Calculated properties

Q: What does HSE06 ΔSCF on r2SCAN+rVV10 geometries give for an O atom (in C5H8O2; bonded to C, and to Si of the surface; accepting an H bond from O) of reacted acetylacetone (enol) (turned into C6H11O2 (with CH3 from the slab, on Si)) on amorphous SiO2 with 2.1 OSiMe3 and 2.1 OH per nm² (coverage 0.69 per nm²) (remark: its lab check passed, but had no case like this; one small patch, and a learned potential made the glass; the surface is metastable, as it has a lower form; other products may be lower)?
A: The O 1s core-level binding energy (CLBE, from the surface's pre-adsorption vacuum level, aligned to one measured peak) is 536.61 eV and the ΔEB(O 1s) relative to the substrate line is -0.94 eV.

Q: What does r2SCAN ΔSCF on r2SCAN+rVV10 geometries give for a surface O atom (bonded to 3 Al, and to Ta of the adsorbate; level with the adsorbate-free surface's top heavy atom; one of 3 alike) beside intact adsorbed TaF5 on bare α-Al2O3(0001) (coverage 0.73 per nm²) (remark: its lab check passed, but had no case like this)?
A: The O 1s core-level binding energy (CLBE, from the surface's pre-adsorption vacuum level, aligned to one measured peak) is 536.40 eV, the ΔEB(O 1s) relative to the substrate line is 1.07 eV, the O 1s CLS in the initial-state approximation, relative to the substrate peak is 1.08 eV and the final-state relaxation term in BE(O 1s) − BE(substrate O 1s) is -0.01 eV.

Q: What does PBEsol ΔSCF on r2SCAN+rVV10 geometries give for a surface O atom (bonded to H and Hf; accepting an H bond from N, donating an H bond to O; level with the adsorbate-free surface's top heavy atom) beside reacted Zr(NMe2)4 (turned into C8H26N4Zr (with H2 from the slab, on O)) on hydroxylated monoclinic HfO2(-111), with 2.3 terminal OH, 2.3 bridging OH and 2.3 H2O per nm² (coverage 0.76 per nm²) (remark: its lab check passed, but had no case like this; other products may be lower)?
A: The O 1s core-level binding energy (CLBE, from the surface's pre-adsorption vacuum level, aligned to one measured peak) is 535.13 eV and the ΔEB(O 1s) relative to the substrate line is 0.24 eV.

Task: estimate the r2SCAN ΔSCF on r2SCAN+rVV10 geometries result for a surface O atom (bonded to 2 Ga, and to Zn of the adsorbate; 0.4 Å above the adsorbate-free surface's top heavy atom) beside reacted ZnEt2 (split into C2H5Zn (on Ga and O) and C2H5 (on Ga)) on bare β-Ga2O3(010) (coverage 0.73 per nm²) (remark: its lab check passed, but had no case like this; the surface is metastable, as it has a lower form; other products may be lower).
Answer: O 1s core-level binding energy (CLBE, from the surface's pre-adsorption vacuum level, aligned to one measured peak) 537.29 eV, ΔEB(O 1s) relative to the substrate line 0.95 eV, O 1s CLS in the initial-state approximation, relative to the substrate peak 1.06 eV and final-state relaxation term in BE(O 1s) − BE(substrate O 1s) -0.11 eV

Task: estimate the PBEsol ΔSCF on r2SCAN+rVV10 geometries result for a surface O atom (bonded to 3 Zr, and to Si of the adsorbate; 1.0 Å below the adsorbate-free surface's top heavy atom) beside intact adsorbed SiH2Cl2 on hydroxylated (-111) surface of monoclinic ZrO2 with 4.5 bridging OH groups per nm² (surface coverage 0.75 nm⁻²) (remark: its lab check passed, but had no case like this; at best metastable, as a reacted form is lower; a bond of the surface opens).
Answer: O 1s core-level binding energy (CLBE, from the surface's pre-adsorption vacuum level, aligned to one measured peak) 535.24 eV and ΔEB(O 1s) relative to the substrate line 0.41 eV

Task: estimate the PBEsol ΔSCF on r2SCAN+rVV10 geometries result for an O atom (in C2H3O2; bonded to C; accepting 2 H bonds from O) of the adsorbed product of the step OH* + AcOH → OAc* + H2O on anatase TiO2(001) hydroxylated to 4.7 terminal OH groups/nm² (surface coverage 0.78 nm⁻²) (remark: the real surface's full reconstruction is left out; the product may have lower forms).
Answer: O 1s core-level binding energy (CLBE, from the surface's pre-adsorption vacuum level, aligned to one measured peak) 537.38 eV and ΔEB(O 1s) relative to the substrate line 1.69 eV

Q: What does HSE06 ΔSCF on r2SCAN+rVV10 geometries give for a surface O atom (bonded to Zn, and to Si of the adsorbate; accepting 2 H bonds from O; 0.1 Å above the adsorbate-free surface's top heavy atom) beside the adsorbed product of the step O-H* + SiMe3(NMe2) → O-SiMe3* + HNMe2 on hydroxylated wurtzite ZnO(10-10), with 3.0 terminal OH, 3.0 bridging OH and 3.0 H2O per nm² (coverage 0.75 per nm²) (remark: its lab check passed, but had no case like this; the product may have lower forms)?
A: The O 1s core-level binding energy (CLBE, from the surface's pre-adsorption vacuum level, aligned to one measured peak) is 535.09 eV and the ΔEB(O 1s) relative to the substrate line is 0.14 eV.